Calculated properties

When an O atom (bonded to 1 In, 1 Ga and 1 Zn; to 1 In, 1 Ga and 2 Zn without the defect; 3.54 Å from the defect) at interstitial H (charge -1; as a hydroxyl; nearest metals Zn at 2.4 Å, Ga at 2.4 Å, Zn at 2.5 Å, In at 2.7 Å and In at 2.8 Å) in amorphous InGaZnO4 is calculated with r²SCAN (remark: not checked against measurements; a learned potential made the glass; metals trap two of the electrons, and in HSE06 such forms are almost never as stable as charge +1; without the cell's charged background, about 0.2 eV higher per unit of positive charge; with the core hole its sign may differ), the O 1s binding energy shift without final-state effects, relative to the O average in the defect-free film is -0.58 eV and the O 1s binding energy shift in the initial-state approximation, relative to the same atom without the defect is -0.70 eV.